Simulation summary

formula; symmetry; theory; result
cubic double perovskite InO6SbSr2; -; r2SCAN; "mean Bader charge (Sr) 1.65 e; mean Bader charge (In) 2.05 e; mean Bader charge (Sb) 3.12 e; mean Bader charge (O) -1.41 e"
V3Pd; Cmmm; r2SCAN; "mean Bader charge (V) 0.27 e; mean Bader charge (Pd) -0.80 e"
O5Sc2V; C2, no. 5; r2SCAN+U; "mean Bader charge (Sc) 2.11 e; mean Bader charge (V) 2.19 e; mean Bader charge (O) -1.28 e"
orthorhombic copper(II) niobate; -; r2SCAN; "mean Bader charge (Cu) 1.31 e; mean Bader charge (Nb) 2.84 e; mean Bader charge (O) -1.17 e"
Bi2CoO6; P321, no. 150; r2SCAN+U; "mean Bader charge (Bi) 2.43 e; mean Bader charge (Co) 1.58 e; mean Bader charge (O) -1.07 e"
AgAu2Sc4Zn; R-3m, no. 166; r2SCAN; "mean Bader charge (Sc) 1.59 e; mean Bader charge (Ag) -1.21 e; mean Bader charge (Au) -2.08 e; mean Bader charge (Zn) -1.00 e"
CrCu2Mn3O24P6; P1, no. 1; r2SCAN+U; "mean Bader charge (Cu) 1.39 e; mean Bader charge (Mn) 2.09 e; mean Bader charge (Cr) 2.02 e; mean Bader charge (P) 3.90 e; mean Bader charge (O) -1.44 e"
Al2Ge4La3; C2/m, no. 12; r2SCAN; "mean Bader charge (La) 1.34 e; mean Bader charge (Al) 1.22 e; mean Bader charge (Ge) -1.61 e"
As2NiU; P4/nmm, no. 129; r2SCAN; "mean Bader charge (U) 1.60 e; mean Bader charge (Ni) -0.09 e; mean Bader charge (As) -0.76 e"
Sc2Hf2Zr3; C2/m; r2SCAN; "mean Bader charge (Sc) 0.95 e; mean Bader charge (Hf) -0.51 e; mean Bader charge (Zr) -0.28 e"
Au2Ge2Bi; I4/mmm; r2SCAN; "mean Bader charge (Au) -0.63 e; mean Bader charge (Ge) 0.35 e; mean Bader charge (Bi) 0.55 e"
HfPt4Rh; C2/m, no. 12; r2SCAN; "mean Bader charge (Hf) 1.96 e; mean Bader charge (Rh) -0.02 e; mean Bader charge (Pt) -0.48 e"